Simulation summary

r²SCAN run on Zn2CaSr (No. 26) finished: formation enthalpy = -0.22 eV/atom
r2SCANh run on Al2CaGe2 (No. 164) finished: formation enthalpy = -0.49 eV/atom
r2SCAN+rVV10 run on Bi8RuSb3S16Br4 (C2/m) finished: formation enthalpy = -0.46 eV/atom
r²SCAN run on Sr3P2O8 (No. 15) finished: formation enthalpy = -3.13 eV/atom; vs measured: Sr3P2O8 (R-3m): formation enthalpy = -987.3 kcal/mol (298 K)
r²SCAN run on Ti2CdO5 (No. 63) finished: formation enthalpy = -2.79 eV/atom
r2SCAN+rVV10 run on CdBeSi2P4 (No. 121) finished: formation enthalpy = -0.29 eV/atom
r2SCAN+rVV10 run on WNiO4 (No. 13) finished: formation enthalpy = -2.03 eV/atom; vs measured: formation enthalpy = -1128.8 kJ/mol, or -1.9499 eV/atom (monoclinic, 298 K)
r2SCAN+rVV10 run on Sn5Rh3Y2 (No. 36) finished: formation enthalpy = -0.79 eV/atom
r²SCAN run on ZnPt8Pd2 (No. 12) finished: formation enthalpy = -0.16 eV/atom
r²SCAN run on AlCo10B3 (No. 225) finished: formation enthalpy = -0.14 eV/atom
r²SCAN run on In4NiSr (No. 63) finished: formation enthalpy = -0.40 eV/atom
r²SCAN run on TaCuRb2S4 (No. 70) finished: formation enthalpy = -1.28 eV/atom
r²SCAN run on Fe6NaGe6 (No. 71) finished: formation enthalpy = -0.05 eV/atom
GGA-PBEsol run on TiZrSi2 (No. 31) finished: formation enthalpy = -0.92 eV/atom
r²SCAN run on PdMgLiSb (No. 216) finished: formation enthalpy = -0.50 eV/atom
r²SCAN run on Mn2LaP2 (No. 139) finished: formation enthalpy = -1.05 eV/atom
r²SCAN run on LaYO4 (No. 12) finished: formation enthalpy = -3.10 eV/atom
r²SCAN run on K2GeOS2 (No. 36) finished: formation enthalpy = -1.36 eV/atom
HSE run on Mn2Ge3O8 (No. 12) finished: formation enthalpy = -1.81 eV/atom
r2SCAN+rVV10 run on Nb3Au (Pm-3n) finished: formation enthalpy = -0.13 eV/atom
r²SCAN run on InHg2AgS4 (No. 8) finished: formation enthalpy = -0.37 eV/atom
r2SCAN+rVV10 run on Pb2Cs2Te3 (No. 15) finished: formation enthalpy = -0.84 eV/atom
HSEsol run on BaCu2Te2 (Pnma) finished: formation enthalpy = -0.96 eV/atom
GGA-PBEsol run on AlTaB4 (No. 191) finished: formation enthalpy = -0.40 eV/atom
r²SCAN run on Ho2HgO4 (C2/m) finished: formation enthalpy = -2.95 eV/atom
r²SCAN run on PbPd2Ho2 (No. 65) finished: formation enthalpy = -0.90 eV/atom
HSEsol run on smithsonite (ZnCO3) finished: formation enthalpy = -1.58 eV/atom; vs measured: formation enthalpy = -812.78 kJ/mol (smithsonite, 298 K)
r2SCAN+U+rVV10 run on MnMg6O8 (No. 225) finished: formation enthalpy = -2.85 eV/atom
r²SCAN run on Gd4Mg3Rh2 (P2/m) finished: formation enthalpy = -0.44 eV/atom
r2SCAN+rVV10 run on Sr (No. 225) finished: formation enthalpy = 0.00 eV/atom
r²SCAN run on CuHfGeAs (No. 129) finished: formation enthalpy = -0.56 eV/atom
r2SCAN+rVV10 run on AgGePS (No. 29) finished: formation enthalpy = -0.16 eV/atom